Formula  Symmetry  System  Functional  ρ_calc [g/cm^3]  Crystal binding energy relative to isolated atoms [eV atom⁻¹]  DOS(E_F) [per eV per atom]
hexagonal thorium cobalt phosphide (ThCoP)  P63/mmc  non-spin-polarized  DFT (r2SCAN)  9.90  5.79  0.729